Crystal; Theory; Remark; Adsorption energy at the step's foot, from the free atom (negative if bound) [eV]
a single Ir adatom at an A step (with a square microfacet), with Ni in every second site of its edge, of Ir(111); RPBE; "the same calculation in r2SCAN+rVV10 missed its lab check on metal adatoms; the adatom is metastable, as it's lower once it enters or rearranges the surface; the added element's arrangement is assumed"; -5.938
Ti/Cu(100), single adatom at a close-packed step; RPBE; the same calculation in r2SCAN+rVV10 missed its lab check on metal adatoms; -3.686
single Rh adatom at an A-type step on Rh(111) with Al in every other edge site; r2SCAN+rVV10; "this method missed its lab check on metal adatoms; the slab's magnetism may be an artefact; the added element's arrangement is assumed"; -5.528
a single Ru adatom at a B step (with a triangular microfacet), with Ti in every third site of its edge, of Ru(0001); r2SCAN+rVV10; "this method missed its lab check on metal adatoms; the adatom is metastable, as it's lower once it enters or rearranges the surface; the program warned about an electronic state; functionals disagree on its spin; the slab's magnetism may be an artefact; the added element's arrangement is assumed"; -5.885
a single Rh adatom at a close-packed step of Mo(110); RPBE; the same calculation in r2SCAN+rVV10 missed its lab check on metal adatoms; -5.621
Al/Co(0001) (single adatom, B step, triangular microfacet); r2SCAN+rVV10; this method missed its lab check on metal adatoms; -4.520
Rh/W(110), single adatom at a close-packed step; PBEsol; the same calculation in r2SCAN+rVV10 missed its lab check on metal adatoms; -7.335
lone Re adatom at an A-type step edge on the Re(0001) surface; r2SCAN+rVV10; this method missed its lab check on metal adatoms; -7.656
Ru/Ta(110), single adatom at a close-packed step; r2SCAN+rVV10; "this method missed its lab check on metal adatoms; the program warned about an electronic state; the slab's magnetism may be an artefact"; -7.487
a single Ni adatom at an A step (with a square microfacet) of Ni(111); RPBE; the same calculation in r2SCAN+rVV10 missed its lab check on metal adatoms; -3.874
a single Ru adatom at an A step (with a square microfacet) of Ag(111); RPBE; "the same calculation in r2SCAN+rVV10 missed its lab check on metal adatoms; the adatom is metastable, as it's lower once it enters or rearranges the surface"; -2.756
lone Pt adatom at a B-type step edge on the Pt(111) surface; r2SCAN+rVV10; "this method missed its lab check on metal adatoms; the slab's magnetism may be an artefact"; -5.567